Simulation summary

Compound & Symmetry & Method & Remark & In2Ge2O7–Y2Ge2O7 mixing energy (C2/m endmembers as reference) [meV per atom] \\
\hline
Ge2 In1 O7 Y1 & C2 & AM05 & doubtful: it includes the strain energy of another functional's geometry & -0.581 \\